DFT results

Calculations on Y3PdPtCd4 (Cm, No. 8) with PET-OMAD-S (machine-learned potential) yield a formation energy of -0.61 eV/atom.